First-principles data

At the RPBE//rev-vdW-DF2 level, Al(N(CH₃)₂)2(2,4-pentanedionate) adsorbed on a (110)-oriented CoAl substrate with a mixed Al/Co terminating layer (acac: acetylacetonate) (remark: the same calculation in rev-vdW-DF2 missed its lab check) shows a ΔE_ads (negative for stable adsorption) of 0.32 eV and a ΔE_f (vs. Al(s), CH₄(g), H₂O(g), NH₃(g), H₂(g)) of 9.19 eV.

According to r2SCAN+rVV10, an inhibitor layer of p-toluidine (bound by toluidine + OH* → C7H8N* + H2O) on amorphous SiO₂ film surface with an areal OH density of 4.1/nm² (supercell area 1.45 nm², surface density 0.7 molecules per nm²) (remark: one patch of a glass that a learned potential made; the slab has a lower form; this layer may not form) has a highest occupied level of the slab relative to vacuum of -5.72 eV and a slab CBM position on the absolute (vacuum) energy scale of -1.85 eV.